Calculated properties

rev-vdW-DF2 run on HfSe5Te5Zr4 (P3m1), uniaxial strain ε = +3% along [1-100] finished: average DOS within approximately ±0.4 eV of the Fermi level = 0.294 states/eV per atom, strain-induced change in total energy = 5.593 meV/atom, tension-positive uniaxial stress = 2.190 GPa
PBEsol+DMFT run on N2Si2Ti3V (P-3m1) finished: largest screened d-shell local moment in the paramagnetic phase = 0.234 Bohr magnetons, instantaneous d-shell moment (maximum over sites) = 1.844 Bohr magnetons, mass enhancement factor = 1.206
PBEsol run on SrTi2ZrO6 (P4/mmm) finished: average DOS within approximately ±0.2 eV of the Fermi level = 0.493 states/eV per atom
r2SCAN+rVV10 run on C4H5NO3 (P212121) (remark: doubtful) finished: harmonic mean of the directional hole effective masses = 6.346 m_0
r2SCAN run on hexagonal tantalum diboride, (10-10) plane strained biaxially by +3% finished: average DOS within approximately ±0.2 eV of the Fermi level = 0.346 states/eV per atom, mean Fermi speed = 8.613 10⁵ m/s, strain-induced change in total energy = 30.35 meV/atom, average in-plane stress (tensile positive) = 16.86 GPa
HSE06+D3 run on C10H8N2S2 (P21/c), at p = 6 GPa finished: lattice parameter a = 7.990 Å, b-axis length = 6.097 Å, c-axis lattice parameter = 8.503 Å, density ρ = 1.942 g/cm3, average distance from each atom to its closest neighbor = 1.231 Å, shortest bond length from S to its first coordination sphere = 1.707 Å
LDA+SOC run on CS14 (R-3m) (remark: doubtful) finished: harmonic mean of the directional hole effective masses = 3.239 m_0
PBEsol run on Au4Ca3Sc (P4/mmm), (001) plane strained biaxially by -1.5% (remark: doubtful) finished: strain-induced change in total energy = 2.717 meV/atom
HSE06+D3 run on C26H8F4N4S2 (P21/c), at p = 1.5 GPa (remark: doubtful) finished: electron band mass = 1.59 m_0
MACE-MPA-0 (machine-learned potential) run on As2Ba2Cd (Ibam), +4.5% shear, axes [001] and [010] finished: strain-induced change in total energy = 2.528 meV/atom, shear stress τ = 0.539 GPa
AM05 run on Ag2Cu3 (R-3m) finished: average volume per atom = 13.7 Å^3/atom
HSE06 run on BCIn2Ir2Rh4 (I4/mmm), constrained to the Rh4Ni2In2BC lattice finished: average DOS within approximately ±0.2 eV of the Fermi level = 0.370 states/eV per atom